Ru(TeO3)2 in P21/c by r2SCAN => enthalpy of formation -1.1 eV per atom
Mn₂PdPt₉ in P4/mmm, no. 123 by r2SCAN => enthalpy of formation -0.4 eV per atom
Co₂LaSn₂ in P4/nmm, no. 129 by r2SCAN => enthalpy of formation -0.3 eV per atom
Bi2SbS4Br in C2/m by r2SCAN+rVV10 => enthalpy of formation -0.5 eV per atom
Mg₂MoNa₃O₆ in C2/m, no. 12 by r2SCAN+U => enthalpy of formation -2.3 eV per atom
CsO₈S₂Y in P-3, no. 147 by r2SCAN => enthalpy of formation -2.3 eV per atom
Mg₆Zn₅ in C2/m, no. 12 by r2SCAN => enthalpy of formation 0.0 eV per atom
CaF₈Li₂Lu in I-4, no. 82 by r2SCAN => enthalpy of formation -3.5 eV per atom